{"formula": "Cd1 Mg3 O4", "sg": "Cmmm", "xc": "DFT-LDA", "B_0 [GPa]": 169}
{"formula": "calcium sulfate", "sg": "I4_1/amd", "lab value": "CaSO4 (anhydrite, Cmcm): bulk modulus 56.1 GPa (adiabatic)", "xc": "GGA-PBEsol", "B_0 [GPa]": 78}
{"formula": "C2 Hf1 Mo1 W1", "sg": "R3m", "xc": "GGA-PBEsol", "B_0 [GPa]": 245}
{"formula": "magnesite (magnesium carbonate)", "sg": "R-3c", "lab value": "bulk modulus 113.8 GPa (calcite type, 298 K, adiabatic, Hill average from measured single-crystal stiffnesses, ultrasonic pulse)", "xc": "GGA-PBEsol", "B_0 [GPa]": 114}
{"formula": "Ge1 Mg4 O8 Zn2", "sg": "I4/mmm", "xc": "GGA-PBEsol", "B_0 [GPa]": 150}
{"formula": "Ag5 In1", "sg": "P-62m", "xc": "GGA-PBEsol", "B_0 [GPa]": 110}
{"formula": "Nb1 Pd1", "sg": "P4/mmm", "xc": "PET-OMAD-S (machine-learned potential)", "B_0 [GPa]": 184}
{"formula": "Cu1 In3 Lu1", "sg": "I4mm", "xc": "GGA-PBEsol", "B_0 [GPa]": 72}
{"formula": "Ge1 Pd2 Si1", "sg": "Fm-3m", "xc": "MACE-MPA-0 (machine-learned potential)", "B_0 [GPa]": 127}
{"formula": "LiAgPb2I6", "sg": "R3", "xc": "MACE-MPA-0 (machine-learned potential)", "B_0 [GPa]": 17}
{"formula": "TaWCoRu5", "sg": "Immm", "xc": "PET-OMat-S (machine-learned potential)", "B_0 [GPa]": 271}
{"formula": "PbGe3", "sg": "Cmcm", "xc": "GGA-PBEsol", "B_0 [GPa]": 51}
{"formula": "Al1 In1 S2", "sg": "I4/mcm", "xc": "HSE", "B_0 [GPa]": 38}
{"formula": "In1 N6 Sc5", "sg": "P2/m", "xc": "MACE-MPA-0 (machine-learned potential)", "B_0 [GPa]": 188}
{"formula": "Ba2Ca3Ge", "sg": "R-3m", "xc": "HSE", "B_0 [GPa]": 17}
{"formula": "As4 Ga1 Sb3", "sg": "P-3m1", "xc": "GGA-PBEsol", "B_0 [GPa]": 68}